Simulation summary

Formula & System & Method & Remark & Energy of the electron-impact ionisation cross-section maximum [eV] \\
\hline
gaseous NI & name: nitrogen monoiodide & binary-encounter-Bethe (BEB) theory on G0W0 levels//ωB97X-D3(BJ) & not checked against measurements & 64 \\
gaseous CH2NMe2 & name: dimethylaminomethyl radical & binary-encounter-Bethe (BEB) theory on G0W0 levels//ωB97X-D3(BJ) & not checked against measurements & 74 \\
gaseous BMe2Cl & name: chlorodimethylborane & binary-encounter-Bethe (BEB) theory on G0W0 levels//ωB97X-D3(BJ) & not checked against measurements & 70 \\
gaseous BH(NEtMe) & name: (ethylmethylamido)hydridoboron & binary-encounter-Bethe (BEB) theory on G0W0 levels//ωB97X-D3(BJ) & not checked against measurements & 72 \\